DFT results

TaNi₄Cu in #216 / r2SCAN meta-GGA / Ta 5d electron count per atom (filled states): 4.1 / centroid of the occupied Ta 5d PDOS (EF = 0): -3.27 eV / Ni 3d electron count per atom (filled states): 8.8 / centroid of the occupied Ni 3d PDOS (EF = 0): -2.38 eV / Cu 3d electron count per atom (filled states): 9.7 / centroid of the occupied Cu 3d PDOS (EF = 0): -3.20 eV
C₂₀H₁₃ClS in #2 / r2SCAN+rVV10 / density: 1.45 g/cm³